With r2SCAN, we obtain for cubic RuV3 (#225) (remark: the magnetic order is undecided) a magnetic moment of 0.00 μB per atom.
Calculations on the (010) monoclinic Sc5MgLu5SiO18 surface (#8) with r2SCAN yield a surface energy σ of 1.38 J/m^2.
Calculations on the (30-31) hexagonal SnHf3 surface (#194) with PBEsol yield an electron work function of 4.10 eV.
Calculations on monoclinic Sn4RhHg3Ag8Te8Se8 (#5) with r2SCAN+rVV10 yield a calculated density of 6.45 g cm⁻³, a decomposition energy (negative if stable) of 104 meV per atom, a cohesive energy Ec of 2.95 eV atom⁻¹ and a density of states at the Fermi level of 0.10 per eV per atom.
With r2SCAN, we obtain for monoclinic Ag3Mg2La3LiAs6 (#8) a volume per atom of 23.6 Å³ per atom.
With r2SCAN+rVV10, we obtain for YB3O6 (P-1) a formation enthalpy of -2.94 eV atom⁻¹.
With r2SCAN, we obtain for monoclinic Al3Pm8N6 (#11) a shear modulus of 73 GPa and an E of 180 GPa.
Calculations on tetragonal InRh2H2 (#139) with r2SCAN+rVV10 yield a magnetic moment of 0.00 μB per atom.
Calculations on Pd18P23S13 (P1) with r2SCAN yield a volume per atom of 18.1 Å³ per atom.
Calculations on the (001) monoclinic AlHgHf surface (#10) with r2SCAN yield an electron work function of 4.30 eV.
With r2SCAN, we obtain for the (211) surface of BaIrGa3 (Imma) a surface energy σ of 0.94 J/m^2.
With r2SCAN, we obtain for orthorhombic VCuK2S4 (#70) a calculated density of 2.68 g cm⁻³, a decomposition energy (negative if stable) of 17 meV per atom and a cohesive energy Ec of 3.94 eV atom⁻¹.
With r2SCAN, we obtain for the (21-37) surface of Fe6Ga (R-3m) an electron work function of 4.06 eV.
Calculations on the (010) orthorhombic zinc titanium nitride surface (#26) with r2SCAN+rVV10 yield a surface energy σ of 1.00 J/m^2.
Calculations on the (101) orthorhombic MnBrCl surface (#59) with r2SCAN+rVV10 yield a surface energy σ of 0.21 J/m^2.
With r2SCAN+rVV10, we obtain for LiMgSb (P63mc) a magnetic moment of 0.00 μB per atom.